Computed values

compound & symmetry & system & functional & volume [Å³/atom] \\
\hline
HfCrSi & Pnma & no spin & r²SCAN & 15.0 \\